film of Mo on Si (001) by r²SCAN → interface energy E_int 0.95 J m-2
MoAl5 on CdSe(10-10) by r²SCAN → interface energy E_int 0.60 J m-2
film of ScPd on 3C-SiC (110) by r²SCAN → interface energy E_int 1.31 J m-2
film of Sn on AlSb (110) by r²SCAN → interface energy E_int 0.40 J m-2
film of Sn₄As₃ on GaN (0001) by r²SCAN → interface energy E_int 1.63 J m-2
film of Zr₅Si₃ on AlGaN₂ (0001) by r²SCAN → interface energy E_int 0.08 J m-2
film of YC₂ on AlN (0001̄) by r²SCAN → interface energy E_int 1.76 J m-2
film of SrSi on 6H-SiC (0001) by r²SCAN → interface energy E_int 1.85 J m-2
film of VRh₃ on GaAs (110) by r²SCAN → interface energy E_int 0.51 J m-2
film of TiSi on Si (110), with segregated La by r²SCAN → interface energy E_int 1.06 J m-2
film of Pt₇Cu on SiGe (110) by r²SCAN → interface energy E_int -2.39 J m-2
film of TiC on β-Ga₂O₃ (100) by r²SCAN → interface energy E_int -1.73 J m-2
film of VSb₂ on 6H-SiC (0001̄) by r²SCAN → interface energy E_int 1.51 J m-2
Ti3Cu4 on c-BN(001) by r²SCAN → interface energy E_int 2.53 J m-2
film of LaCu₂ on Ga₂AsSb (001) by r²SCAN → interface energy E_int -1.20 J m-2
film of Hf₂Si on Si (111), with segregated Se by r²SCAN → interface energy E_int 0.83 J m-2
film of Ni on CdS (0001) by r²SCAN → interface energy E_int 0.82 J m-2
Ca5Au3 on GaAs(001) by r²SCAN → interface energy E_int -1.11 J m-2
film of PtSn on ZnO (0001̄) by r²SCAN → interface energy E_int 1.31 J m-2
film of V₃B₂ on ZnO (0001̄) by r²SCAN → interface energy E_int -0.34 J m-2
film of HfGe on ZnO (0001̄) by r²SCAN → interface energy E_int -3.45 J m-2
Ti3Pt on 3C-SiC(110) by r²SCAN → interface energy E_int 0.99 J m-2
Ni3Sn4 on 6H-SiC(000-1) by r²SCAN → interface energy E_int 1.62 J m-2
Yb3Ge5 on 6H-SiC(000-1) by r²SCAN → interface energy E_int 2.01 J m-2
film of LuSi on AlN (0001) by r²SCAN → interface energy E_int 1.88 J m-2
Ni3B on diamond(110) by r²SCAN → interface energy E_int 3.98 J m-2
ReB2 on GaN(000-1) by r²SCAN → interface energy E_int 2.96 J m-2
film of Re on BP (001) by r²SCAN → interface energy E_int 1.72 J m-2
film of Er₃Si₅ on AlN (0001̄) by r²SCAN → interface energy E_int 1.26 J m-2
film of Ru₂Si on AlGaSb₂ (110) by r²SCAN → interface energy E_int 0.83 J m-2
film of HfNi₂Ga on InGaAs₂ (001) by r²SCAN → interface energy E_int 0.59 J m-2
film of Er₅Ga₃ on AlN (0001) by r²SCAN → interface energy E_int 1.28 J m-2